Calculated properties

HfTiInN (P$\bar{3}$m1) by r²SCAN (remark: without scattering by electrons; metallic, and in good metals electrons carry most of the heat; the lattice part leaves out scattering by electrons, so may be too high) => electronic thermal conductivity from the Wiedemann–Franz law at 300 K 21.00 W/m-K, lattice thermal conductivity κ$_{a}$ at 300 K from r2SCAN BTE calculations 18.81 W/m-K, lattice thermal conductivity along the b axis at 300 K (BTE, r2SCAN) 18.81 W/m-K, c-axis phonon thermal conductivity κ$_{ph}$ at T = 300 K (Boltzmann transport equation, r²SCAN meta-GGA) 4.57 W/m-K, κ$_{L}$ (avg., isotopically pure, 300 K, r2SCAN-BTE) 14.38 W/m-K, lattice thermal conductivity along the most conductive direction at 300 K (BTE, r2SCAN) 18.81 W/m-K
chalcopyrite AgGaTe$_{2}$, (110) facet by r²SCAN+rVV10 => surface energy per unit area 0.40 J/m2
Cd4TeS3 (R3m) by r²SCAN+rVV10 => formation enthalpy -0.68 eV atom⁻¹
thortveitite-type In$_{2}$Si$_{2}$O$_{7}$, temperature: 300 by r²SCAN => c-axis phonon thermal conductivity κ$_{ph}$ at T = 300 K (Boltzmann transport equation, r²SCAN meta-GGA) 10.65 W/m-K
Ti$_{3}$CN$_{2}$ (P$\bar{3}$m1) by r²SCAN => K$_{0}$ 285 GPa
Li$_{5}$Tl$_{2}$ (R$\bar{3}$m) by the Boltzmann equation for a metal (on r²SCAN's electron-phonon coupling, with PBEsol's spin-orbit correction) => electron mean free path λ at 300 K (r2SCAN, with any SOC correction) 6.1 nm, r2SCAN electron-phonon resistivity at 300 K, SOC-corrected where applicable 24.75 uOhm cm, electrical resistivity of a square nanowire 8 nm wide at 300 K (r2SCAN, with any SOC correction) 36.9 uOhm cm, electron Drude lifetime τ$_{D}$ at T = 300 K from r2SCAN, with spin–orbit correction if any 7.3 fs, maximum-to-minimum directional resistivity ratio 1.42, phonon-limited resistivity along the most conductive direction at 300 K 22.32 uOhm cm
NiCuAl (P4mm) by r²SCAN, for the best-conducting or the mean polarisation (remark: above a zero of ε1 at 3.72 eV that is too damped to count) => ħω_p of the lowest plasmon (most conductive polarisation or polarisation average) 16.63 eV
Nd$_{2}$O$_{2}$(CO$_{3}$) (Cmcm) by r²SCAN => formation enthalpy -2.97 eV atom⁻¹